Computed values

GGA-PBEsol run on MgHgSn2As3P in P1, +2.25% biaxial strain in the (001) plane, other dimensions held (remark: without LO-TO splitting) finished: highest optical phonon frequency at Γ = 314 cm⁻¹
MACE-MPA-0 (machine-learned potential) run on B8 AlP, at 2 GPa (remark: without LO-TO splitting) finished: highest optical phonon frequency at Γ = 299 cm⁻¹
HISS run on Sr3SSe2 in P-3m1, +0.5% uniaxial strain along [1-100] (remark: without LO-TO splitting) finished: highest optical phonon frequency at Γ = 239 cm⁻¹
r2SCAN meta-GGA run on MgCdZn2O4 in R3m (remark: without LO-TO splitting) finished: highest optical phonon frequency at Γ = 627 cm⁻¹